- Hg2Mg2S5Zn in No. 160: PET-MAD-S 1.6 (machine-learned potential) lowest optical phonon at the zone centre (negative if imaginary) 21.71 cm⁻¹
- Cl6Rb2S in No. 225: DFT (PBEsol) lowest optical phonon at the zone centre (negative if imaginary) 50.25 cm⁻¹, mean electronic relative permittivity 3.716, long-wavelength refractive index (mean over directions) 1.928, birefringence (extraordinary less ordinary index) 0.000
- Ba2MnO6Te in No. 225, -1.5% equibiaxial strain in (001): MACE-MPA-0 (machine-learned potential) (remark: not the ground state) lowest optical phonon at the zone centre (negative if imaginary) 87.92 cm⁻¹
- MoTi3 in No. 71: EAM (force field) lowest optical phonon at the zone centre (negative if imaginary) 75.21 cm⁻¹
- RbKPb2Sb2 in P4mm: MACE-MPA-0 (machine-learned potential) lowest optical phonon at the zone centre (negative if imaginary) 30.17 cm⁻¹
- CuTa2Zr2 in No. 139: DFT (PBEsol) lowest optical phonon at the zone centre (negative if imaginary) 91.04 cm⁻¹, resistivity from phonons at 300 K (in the basal plane) 32.09 μΩ cm, resistivity from phonons at 300 K (along c) 62.80 μΩ cm, electron-phonon coupling constant λ 0.768, electrons' mean free path at 300 K 2.688 nm
- Rb2Cd2SnTe4 in C2/m, on the lattice of Cs2Cd2SnTe4: DFT (PBEsol) lowest optical phonon at the zone centre (negative if imaginary) 32.02 cm⁻¹, mean electronic relative permittivity 8.050, long-wavelength refractive index (mean over directions) 2.837
- TiVGaAl in Pmmm: HISS lowest optical phonon at the zone centre (negative if imaginary) 190.1 cm⁻¹